| formula | space group | functional | heat of formation [eV atom⁻¹] |
|---|---|---|---|
| Cu4In2SnBi | Pmm2 | SG4 | 0.00 |